## amorphous Ga-Zn oxide (Ga:Zn = 1:1), Zn atom (bonded to 4 O at 1.92 to 2.07 Å) (the higher in coupling of 2 such), defect-free, quenched sample 6
HSE06 on r²SCAN geometries results
remark: such values missed their lab check; a learned potential made the glass
zinc-67 quadrupolar coupling C_Q: 23.3 MHz

## a-In–Ga–Zn–O with cation ratio In:Ga:Zn = 3:2:1, O atom (bonded to 2 In and 1 Ga; to 2 In and 2 Ga without the defect; 2.67 Å from the defect) at an O vacancy (charge +2; the missing O was bonded to 2 In, 1 Ga and 1 Zn; nearest metals Ga at 2.0 Å, In at 2.1 Å, Zn at 2.2 Å, In at 2.2 Å and In at 3.4 Å)
HSE06 on r²SCAN geometries results
remark: such values missed their lab check; a learned potential made the glass
NQCC C_Q for ¹⁷O: 3.67 MHz

## rutile tin(IV) oxide in P4_2/mnm, #136, yttrium dopant on a tin site, charge 0, spin 1/2, about Cs symmetry, nucleus: Sn with 6 O at 1.99 to 2.15 Å, 2.15 Å from the atom with the most spin
DFT-HSE06 results
N↑ − N↓ in the atom's Voronoi cell: -0.006 electrons
spin-up minus spin-down s occupation in the atom's PAW sphere: -0.003 electrons
p-orbital spin population in the atom's PAW sphere: -0.006 electrons
integrated d spin density inside the atomic PAW sphere: -0.003 electrons
f-projected spin magnetization within the atom's PAW sphere: 0.001 electrons

## amorphous InGaZnO4 surface carrying 6.9 × 10¹⁴ OH/cm², band of the bend of OH bonded to Ga and In (the 2nd highest in wavenumber of 4 such; one mode per cell) at the reacting site after the step O-H* + WF6 → O-WF5* + HF, slab model with a cell area of 1.2 nm²
r²SCAN+rVV10 results
remark: such values missed their lab check in r2SCAN+rVV10; one small patch, and a learned potential made the glass; the product may have lower forms
harmonic vibrational frequency: 1032 cm-1
harmonic vibrational frequency upon H-to-D isotopic substitution: 771 cm-1

## 3C-SiC in F-43m, Zn on Si's site, 3C polytype, charge -1, spin 1/2, about C3v symmetry, nucleus: C with 3 Si at 1.86 Å and 1 Zn at 2.19 Å, with the most spin
DFT-HSE06 results
isotropic ¹³C hyperfine coupling constant: 55.3 MHz
anisotropic ¹³C HFC A_aniso (A∥ = A_iso + 2A_aniso): 47.9 MHz
N↑ − N↓ in the atom's Voronoi cell: 0.510 electrons
spin-up minus spin-down s occupation in the atom's PAW sphere: 0.017 electrons
p-orbital spin population in the atom's PAW sphere: 0.270 electrons

## α-Al2O3 in R-3c, Zr on Al's site next to interstitial H, charge -1, spin 1/2, about C1 symmetry, nucleus: Al with 6 O at 1.83 to 1.98 Å, 3.66 Å from the atom with the most spin
DD-PBE0 on HSE06 geometries results
²⁷Al nuclear quadrupole coupling constant (NQCC): -3.20 MHz
N↑ − N↓ in the atom's Voronoi cell: 0.002 electrons

## aqueous cleavage of the Si-N bond of Si(SiH3)(NH2)2-NHSiH3 (a cluster model of silicon-rich nitride) by HF with H3O⁺, associative route in 1 M pre-associated etchant with 3 extra explicit solvent waters
ωB97M-V/SMD//B3LYP-D4 results
remark: this method missed its lab check; probably overstates the barrier, as another protonated group would leave first; ωB97M-V's Si-N barriers are far below those from measured etch rates
Gibbs free energy barrier at 25 °C (largest rise from the reactants or any preceding minimum, including off-path minima): 39.0 kJ mol⁻¹
log10 of the pseudo-first-order Eyring rate constant per bond in s⁻¹ at 25 °C and 1 mol/L preassociated etchant: 6.0

## gas-phase dissociation GaMe2(iPr-amd)⁺ → GaMe2 + iPr-amd⁺ (rearranged), iPr-amd: N,N'-diisopropylacetamidinato
ωB97M-V//ωB97X-D3(BJ) results
remark: not checked against measurements
D(0 K): 2.55 eV

## GaN (10-10) face with all top gallium sites singly occupied by NH2 and all top nitrogen sites singly occupied by hydrogen, Ga atom (in C2H6Ga; bonded to 2 C, and to 2 N of the surface) of the adsorbed product of the step N-H* + GaMe3 → N-GaMe2* + CH4, surface coverage 1.01 nm⁻²
HSE06 ΔSCF on r²SCAN+rVV10 geometries results
remark: not checked against measurements; the product may have lower forms
ΔBE(Ga 2p3/2) relative to Ga bonded to 3 C in GaMe3(g): -2.14 eV

## (Y, V) co-doped monoclinic ZrO2 (P21/c) with 6.25% Y and 6.25% V on the cation sites, zero external stress, random alloy modelled by one Zr28Y2V2O64 SQS
r²SCAN+rVV10 results
cell angle beta: 98.6 degrees
V per cation: 35.27 Å^3

## aqueous reaction Si(OH)3-NH2 + HF2⁻ (Si–N scission, SiN_x cluster model), 6 additional explicit water molecules, 1 M etchant, associative mechanism
ωB97M-V/SMD//B3LYP-D4 results
remark: this method missed its lab check; ωB97M-V's Si-N barriers are far below those from measured etch rates
overall free-energy barrier ΔG‡ (25 °C, largest climb from the reactants or any earlier minimum): 23.9 kJ mol⁻¹
log10 of the per-bond transition state theory rate in s⁻¹ at 25 °C in 1 M etchant: 8.6
Eyring log(k2/M⁻¹ s⁻¹) per bond at 25 °C and infinite dilution: 8.6

## β-ZrF4(-111) surface, reaction Zr(NMe2)2* + F* + Ga(NMe2)3(g) → Zr(NMe2)3* + GaF(NMe2)2(g) at a top Zr atom (originally bonded to 6 F), in-plane supercell area: 1.80 nm2
rev-vdW-DF2//r²SCAN+rVV10 results
remark: not checked against measurements; a state may be metastable
reaction energy of ligand uptake: 0.59 eV